Task: estimate the r2SCAN meta-GGA result for Cs2SbF8 (space group C2/m).
Answer: electron density of states mass 20 m_e, effective density of conduction states at 300 K 2.2e+21 per cm³, distance to the next conduction band of its spin 2.42 eV, distance to the conduction bottom of the other spin 2.42 eV, hole density of states mass 21 m_e and effective density of valence states at 300 K 2.5e+21 per cm³

Q: What does r2SCAN meta-GGA give for Ga2Al2GeO8 (space group C2/m)?
A: The electron density of states mass is 0.36 m_e, the effective density of conduction states at 300 K is 5.5e+18 per cm³, the distance to the next conduction band is 2.04 eV, the hole mass is 4.4 m_e, the hole density of states mass is 5.9 m_e and the effective density of valence states at 300 K is 3.6e+20 per cm³.

Task: estimate the r2SCAN+rVV10 result for Ca2CsKSb2 (space group P4mm, No. 99).
Answer: electron density of states mass 0.69 m_e, effective density of conduction states at 300 K 1.4e+19 per cm³, distance to the next conduction band 0.40 eV, hole mass 3.4 m_e, hole density of states mass 5.5 m_e and effective density of valence states at 300 K 3.3e+20 per cm³

Task: estimate the r2SCAN meta-GGA result for BiF8NaPd2 (space group I422, No. 97).
Answer: electron density of states mass 2.8 m_e, effective density of conduction states at 300 K 1.2e+20 per cm³, distance to the next conduction band 0.00 eV, hole mass 10 m_e, hole density of states mass 14 m_e and effective density of valence states at 300 K 1.3e+21 per cm³